Simulation summary

formula	space group	system	method	electron affinity [eV]
C3H12NNaO8P2	No. 2	(101) facet, 2 H (out of H2O) termination above O, Na, H2O, H, O (out of H2O) and H, from the bulk band edges	HSE06 hybrid DFT	-0.03
SnMg2SiP4	No. 82	(001) facet, a half layer of P termination above MgSn, from the bulk band edges	r2SCAN meta-GGA	3.79
Rb2Se5	P212121	(001) surface, ending in Se over RbSe, from the bulk band edges	r²SCAN+rVV10	3.64
Hf3SiO8	No. 215	(111) facet, O termination above 3 O and Hf3Si, from the bulk band edges	r2SCAN meta-GGA	2.40